DFT results

Crystal, Symmetry, System, experimental value, Functional, Result
La2SnS5, Pbam, -, -, r2SCAN+rVV10, magnetic moment per atom 0.00 μB per atom
Si17N21, C2/m, -, -, r2SCAN, heat of formation -1.17 eV atom⁻¹
KCu4S3, Cmcm, -, "KCu4S3 (tetragonal, P4/mmm): density = 4.565 g/cm³ (X-ray density)", r2SCAN+rVV10, D_calc 4.47 g/cm3; ΔE vs. competing phases 40 meV atom⁻¹; cohesive energy 3.82 eV atom⁻¹; density of states at the Fermi level 0.28 per eV per atom
Re3Ru, Imm2, -, -, "phonons alone in PBEsol, at 300 K", electron mean free path at 300 K 6.2 nm
ZrCu2Cd, Fm-3m, (331) surface plane, -, r2SCAN, electron work function 4.23 eV
RaZr4S8, P2/m, -, -, r2SCAN, D_calc 3.87 g/cm3; ΔE vs. competing phases 1 meV atom⁻¹; cohesive energy 5.63 eV atom⁻¹; density of states at the Fermi level 0.38 per eV per atom
KCuThSe3, Cmcm, -, -, HSE06, calculated bandgap 2.52 eV
TlTiS2, R-3m, "wavelength: 633, thickness: 10", -, r2SCAN, C* (CIE L*C*h) 17; integrated solar absorptance A_sol of an optically flat surface 57 %; visible light transmittance of a 10 nm thick film 55 %; hyperbolic window width ΔE 0.26 eV
ThBi2Te, Cmcm, -, -, vdW-DF-cx, D_calc 10.13 g/cm3; ΔE vs. competing phases 24 meV atom⁻¹; density of states at the Fermi level 0.21 per eV per atom
Cs2NaBAs2, Immm, -, -, r2SCAN, optical dielectric constant 4.69
double perovskite Cs2AgInF6, -, -, -, HSE06, cell volume per atom 19.2 Å³ per atom
TlAlSe2, I4/mcm, -, -, r2SCAN+rVV10, D_calc 6.25 g/cm3; cohesive energy 3.75 eV atom⁻¹